First-principles data

| Compound | System | Method | Remark | Result |
|---|---|---|---|---|
| reaction Ni(CH2CHCH2)(Cp)* → Ni(CH2CHCH2)* + (Cp)* on Si-terminated NiSi2(111) precovered with 5.2 H per nm² | 1.15 nm² surface supercell | optB88-vdW//rev-vdW-DF2 | the same calculation in rev-vdW-DF2 missed its lab check on clean surfaces' barriers; DFT didn't follow the whole path | transition-state energy relative to the adsorbed reactant 0.50 eV; apparent activation barrier, referenced to the gas-phase reactant -1.16 eV |
| formation of SiH3* and Cl* from SiH3Cl* on the Co/Si-terminated CoSi(100) slab with CO preadsorbed at a surface density of 3.4 nm⁻² | 1.17 nm² surface supercell | RPBE//rev-vdW-DF2 | it may split as it lands; the barrier may be too high, as the path starts above the reactants' lowest state | transition-state energy relative to the adsorbed reactant 0.57 eV |
| SiI3OCH3* → SiI2OCH3* + I* on Si-terminated ZrSi2(021) (c < a < b) | - | rev-vdW-DF2 | this method missed its lab check | transition-state energy relative to the adsorbed reactant 0.01 eV; apparent activation barrier, referenced to the gas-phase reactant -0.86 eV |
| the reaction Pt(CH3)2(cod)* → Pt(CH3)(cod)* + CH3* on Pt(111) | cod: 1,5-cyclooctadiene | rev-vdW-DF2 | this method missed its lab check; it probably has a faster way to split | transition-state energy relative to the adsorbed reactant 0.60 eV; apparent activation barrier, referenced to the gas-phase reactant -1.50 eV |